When Mo diffusion along the Σ5 (001) twist grain boundary in fcc Rh is calculated with RPBE (remark: the same calculation in r2SCAN missed its lab check), the activation energy including any defect formation (along [310]) is 2.02 eV, the activation energy including any defect formation (along [-130]) is 2.06 eV, the activation energy in the easiest direction minus the bulk's is -1.67 eV and the activation energy in the easiest direction minus the bulk's, plus the segregation energy is -1.81 eV.
We ran DD-PBE0 on HSE06 geometries on the Hf_{Al}–Zr_{Al} pair in wurtzite AlN (charge 0, spin 1, about Cs symmetry, nucleus: Al with 4 N at 1.87 to 1.92 Å, 4.67 Å from the atom with the most spin) (remark: the ground state is unsure; the isotropic part lacks core polarization) and found that its isotropic ²⁷Al hyperfine coupling a is 8.85 MHz and its axial ²⁷Al hyperfine coupling b (A∥ = a + 2b) is 0.47 MHz.
When Ir on Al's site in Ga3AlP4 (P-43m) (an ordered alloy) is calculated with DFT-HSE06 (remark: spin-orbit coupling matters here, and is left out; less sure for a partly filled d or f shell; a charge may not be stable), the transition level above valence band (-1/-2) is 2.10 eV and the transition level below conduction band (-1/-2) is 0.19 eV.
We ran r2SCAN ΔSCF on an O atom (neighbours Ga at 1.82 Å (which has 5 O), Ga at 1.85 Å (4 O), In at 2.09 Å (6 O); 3.66 Å from the defect) at interstitial H (charge -1; as H on metal; nearest metals Ga at 1.5 Å, Ga at 1.9 Å, Ga at 2.8 Å, In at 3.0 Å and Ga at 3.1 Å) in In-Ga-O in the amorphous phase (In:Ga at. ratio 1:2) (remark: not checked against measurements; a learned potential made the glass; usually not the lowest form at this charge; without the cell's charged background, about 0.2 eV higher per unit of positive charge) and found that its core-level O 1s binding-energy shift (relative to its element's mean in the defect-free film) is -0.23 eV.
When the tungsten adatom on the silicon/tungsten-terminated (110) face of WSi2 (C11b) (unreconstructed surface) is calculated with DFT-r2SCAN (remark: this method missed its lab check on pure metals' adatoms; its lowest form is W on Si's site plus Si adatom; uses lower magnetic states in which it wasn't relaxed; this ideal face wouldn't be stable in equilibrium; may not be converged with the cell's size), the activation energy of diffusion, formation plus migration (along [-110], stoichiometric crystal at 300 °C) is 4.20 eV and the activation energy of diffusion, formation plus migration (across [-110], stoichiometric crystal at 300 °C) is 4.11 eV.
When a surface Hf atom (bonded to 6 O, and to P of the adsorbate; 1.1 Å below the adsorbate-free surface's top heavy atom) beside intact adsorbed PH3 on hydroxylated monoclinic HfO2 (001) facet with 7.6 μ-OH groups per nm² (0.95 nm⁻² coverage) is calculated with PBEsol ΔSCF on r2SCAN+rVV10 geometries (remark: its lab check passed, but had no case like this; less sure for a transition metal in a compound), the core-level Hf 4f7/2 binding-energy shift (relative to the substrate's own line) is -0.02 eV.
We ran TASK on the V_O + 2F defect close to the interface of Al2O3 on In0.5Ga0.5As(001) with cation termination (0.1 Å inside In0.5Ga0.5As from interface 1, the cation-terminated top In0.5Ga0.5As (001) surface capped by Al2O3) (remark: one site in one model; shallow levels aren't counted; a nearby site is lower; a lower state of another sort isn't counted) and found that its stable charge across the gap of In0.5Ga0.5As is 0.00 e.
We ran rev-vdW-DF2 on the band of the S-H stretch of SH bonded to Mo (one mode per cell) at the reacting site after the step O-MoCl4* + H2S → O-MoCl3(SH)* + HCl (earlier: MoCl5 binds at O-H and loses Cl as HCl) on α-cristobalite SiO2(101) surface with 4.9 single silanol groups per nm² (lateral cell size 1.6 nm²) (remark: not checked against measurements; the product may have lower forms) and found that its infrared intensity (per cell, field normal to the surface) is 0.0 km/mol.
When Pd diffusion via vacancies in hexagonal WC (P-6m2) (at a W lattice site with a paired W vacancy, rich limits bounded by the pure elements or by spontaneously forming vacancies, no competing compounds included) is calculated with DFT-r2SCAN (remark: this method missed its lab check; diffusion in real samples may be far faster), the activation energy of diffusion with equilibrium vacancies (W-rich) is 9.50 eV and the activation energy of diffusion with equilibrium vacancies (C-rich) is 9.04 eV.
We ran RPBE//rev-vdW-DF2 on SiH3CH3 adsorbed on Si-terminated CoSi2(111) precovered with 2.7 Me-amd per nm² (1.49 nm² cell, Me-amd: N,N'-dimethylacetamidinate) (remark: the same calculation in rev-vdW-DF2 missed its lab check on clean surfaces; the layer rearranges into a lower form than its reference; the layer has a lower arrangement that the search missed; the clean surface's cell may differ in width) and found that its change in adsorption energy from the clean surface (positive if weaker) is 0.08 eV.
When Cl_{C} in 3C-SiC (F-43m) (net magnetization 1 μB (q = +2), 0 μB (q = +1)) is calculated with DFT-HSE06 (remark: such values missed their lab check), the emission width at 0 K (electron capture at charge +2) is 0.26 eV and the emission width at 0 K (hole capture at charge +1) is 0.27 eV.
When interstitial Cl near the interface of amorphous Al2O3 on amorphous InGaZnO4 (0.9 Å into the amorphous InGaZnO4 from interface 1, bonded to 1 Ga + 1 Zn at charge +1, bonded to 1 Ga + 1 Zn at charge -1, Fermi level at the VBM of amorphous InGaZnO4, against Cl2 molecules) is calculated with HISS (remark: one site in one model; includes a wider rearrangement of the stack; the defect moves or rebonds away from this site; not converged with the cell's size; not checked against measurements), the formation energy (charge -1) is 1.78 eV.
We ran rev-vdW-DF2 on subsurface S_i in ScSi(010) (Sc termination) (axes c < a < b, 1.7 S atoms/nm², most stable site 2.15–4.3 Å below the surface) (remark: metastable, as a structure with a displaced host atom lies over 1 eV lower) and found that its largest displacement of a host atom is 0.27 Å and its strain energy of the host lattice is 1.05 eV.
When one triplet O2 molecule in amorphous phase of Ga2O3 (solute at rest in its lowest-energy site in one amorphous cell, centred 2.13 Å from the nearest atom of the solute-free host, minimum solute–host separation r(O–O) = 2.50 Å) is calculated with r2SCAN+rVV10 (remark: a learned potential made the glass; bonds of the glass change; the search can miss sites where the gas takes an electron or reacts), the Bader charge of the molecule is -0.09 e, the share of the free molecule's spin that stays on it is 0.96, the bond length in the molecule is 1.225 Å, the largest displacement of an atom of the glass is 0.48 Å, the strain energy of the glass is 0.31 eV and the strain energy that stays once the gas is removed is 0.04 eV.
When the band of the skeletal bend at CH bonded to two C (the 3rd highest in wavenumber of 4 such; one mode per cell) at the reacting site after the step O-H* + SiPh(OMe)3 → O-SiPh(OMe)2* + MeOH on hydroxyl-terminated α-Al2O3(0001) (15.3 μ-OH/nm²) (lateral cell size 1.4 nm²) is calculated with DFT-PBEsol (remark: not checked against measurements; the product may have lower forms), the infrared intensity (per cell, field normal to the surface) is 0.5 km/mol.
We ran ωB97X-D3(BJ) on gaseous BBr3(NHMe2)⁺ (doublet, cation of: tribromo(dimethylamine)boron) and found that its shortest B-Br distance (center to ligand) is 1.913 Å, its longest B-Br distance (center to ligand) is 2.037 Å, its B-N distance is 1.571 Å, its smallest Br-B-Br angle is 85 degrees, its largest Br-B-Br angle is 117 degrees and its smallest Br-B-N angle is 110 degrees.
When the reaction OH* + NH3 → NH2* + H2O (surface group's replacement) on hydroxylated anatase TiO2(001) with 4.7×10¹⁴ cm⁻² terminal OH groups (1.28 nm² slab cell) is calculated with transition-state theory on HSE06-D3(BJ)//r2SCAN+rVV10 (remark: not checked against measurements; a barrierless path may exist; the barrier may be largely the molecule's release from another site; the products lie above the transition state), the log10 of the rate constant of crossing the barrier in s⁻¹ (from the adsorbed state, 300 °C) is 2.1 and the log10 of the rate constant of crossing the barrier in s⁻¹ (from the adsorbed state, 400 °C) is 3.8.
We ran DD-RSH-CAM on Cl_{S} in triclinic Ge4SeS3 (P-1) (ordered alloy, Wyckoff position 2i, coordinated by 3 Ge at an average distance of 2.44 Å) and found that its distance from the Cl atom to its nearest neighbour, Ge (charge +1) is 2.53 Å, its displacement of the Cl atom from the lattice site (charge +1) is 0.10 Å, its distance from the Cl atom to its nearest neighbour, Ge (charge -1) is 2.43 Å and its displacement of the Cl atom from the lattice site (charge -1) is 0.46 Å.
When the gas-phase ligand exchange Pt(CH3)3Cp + GeH4 → PtH(CH3)2Cp + GeH3CH3 is calculated with ωB97X-D3(BJ), the Pt-C distance (reacting bond in the first reactant) is 2.05 Å, the Pt-C Mayer bond order (reacting bond in the first reactant) is 0.94, the Hirshfeld charge on the Pt in the first reactant is 0.49 e, the Ge-H distance (reacting bond in the second reactant) is 1.53 Å, the Ge-H Mayer bond order (reacting bond in the second reactant) is 0.96 and the Hirshfeld charge on the Ge in the second reactant is 0.24 e.
We ran HSE06 on r2SCAN+rVV10 geometries on a bilayer of GaSe-type In2SeTe (Se-In-In-Te from the bottom) in AbbA CbbC stacking (bottom-up stacking notation, uppercase anions) (remark: not checked against measurements) and found that its calculated band gap is 1.50 eV.
We ran PBEsol ΔSCF on r2SCAN geometries on the Zr_{Y}–O_{i} pair in cubic Y2O3 (charge -1, on the Y site with 6 O at 2.25 to 2.33 Å, atom: Zr with 7 O at 2.06 to 2.48 Å, part of the defect) (remark: such values missed their lab check, which had only other elements) and found that its core-level Zr 3d binding-energy shift (relative to Zr on Y's site at charge +1) is -0.58 eV.
We ran HISS on a vacant Al site near the interface of Si3N4 on both polar faces of Al0.25Ga0.75N (3.9 Å into the Al0.25Ga0.75N from interface 2, the N face, (000-1), of Al0.25Ga0.75N against Si3N4, at a site bonded to 4 N, Fermi level at the VBM of Al0.25Ga0.75N, against fcc Al) (remark: one site in one model; the defect moves or rebonds away from this site; a hybrid's energy for a metal is a doubtful reference; not checked against measurements) and found that its formation energy (charge +3) is 5.85 eV and its formation energy (charge +2) is 7.29 eV.
We ran rev-vdW-DF2 on the reaction Ru(chd)(CO)3* → Ru(cyclo[CH2CHCHCHCHCH])(CO)3* + H* on Ru(10-15) precovered with 5.9 O per nm² (1.69 nm² cell, chd: 1,3-cyclohexadiene) (remark: this method missed its lab check on clean surfaces' barriers; a ligand is bound by another atom than usual; the layer rearranges into a higher form than its reference, and a lower one may exist; an adsorbed state may be short-lived; the search may have missed a lower arrangement of the layer) and found that its activation barrier from the adsorbed reactant is 1.23 eV.
When Cr_{i} in fluorite CaF2 (in the lowest-lying minimum on its diffusion path) is calculated with DFT-PBEsol (remark: not checked against measurements), the relaxation volume (charge +3, Fermi level at the valence band top) is 34.8 Å³ and the relaxation volume (charge +3, Fermi level at the conduction band bottom) is 67.3 Å³.